Mo₃TaCN (No. 8), (001) in-plane biaxial strain of +2.25% | r2SCAN meta-GGA | longest C–X distance (X = first-shell neighbor): 2.184 Å | lattice strain perpendicular to the (001) planes: -2.655 %
Sn₂Si₂Ge₃C (No. 8), (100) in-plane biaxial strain of +3% | DFT (PBE) | longest C–X distance (X = first-shell neighbor): 2.311 Å | lattice strain perpendicular to the (100) planes: -1.157 %